InGaAl2O6 [Cm] | SevenNet-l3i5 (machine-learned potential) | shear modulus (Hill average) 69.67 GPa | Young's modulus (Hill average) 181.6 GPa | highest zone-centre vibration of the computed cell 762.7 cm⁻¹ | Poisson's ratio (Hill average) 0.303 | longitudinal speed of sound in a polycrystal 7.050 km/s | transverse speed of sound in a polycrystal 3.745 km/s